Calculations on NiOF3 (P-1) with r²SCAN+U+rVV10 yield a splitting between the top valence band and the next same-spin band of 0.01 eV.
With r2SCAN, we obtain for Gd2Si4CN6 (P21/c) a splitting between the top valence band and the next same-spin band of 0.01 eV.
Calculations on Y5Tc2O12 (C2/m) with r2SCAN yield a splitting between the top valence band and the next same-spin band of 0.05 eV.
With r²SCAN+U, we obtain for NaLaNiWO6 (P21/m) a splitting between the top valence band and the next same-spin band of 0.00 eV.
Calculations on orthorhombic La2CuO4 with r2SCAN yield a splitting between the top valence band and the next same-spin band of 0.31 eV.
Calculations on CuZnAs2O7 (P21/c) with r2SCAN yield a splitting between the top valence band and the next same-spin band of 0.00 eV.
With r²SCAN+rVV10, we obtain for BaCuPuTe3 (Cmcm) a splitting between the top valence band and the next same-spin band of 0.34 eV.
With r2SCAN, we obtain for InRuO4 (P21/c) a splitting between the top valence band and the next same-spin band of 0.00 eV.
Calculations on RbLi2PuBr6 (R3) with r²SCAN+rVV10 yield a splitting between the top valence band and the next same-spin band of 0.12 eV and a magnitude of the VBM offset between spin channels of 1.47 eV.
Calculations on Cs2RbRhO2 (Pnnm) with r²SCAN+rVV10 yield a splitting between the top valence band and the next same-spin band of 0.00 eV.
Calculations on C2H7CeO8S (P-1) with r²SCAN+rVV10 yield a splitting between the top valence band and the next same-spin band of 0.00 eV.
With r2SCAN, we obtain for CsRhF5 (Imma) a splitting between the top valence band and the next same-spin band of 0.06 eV.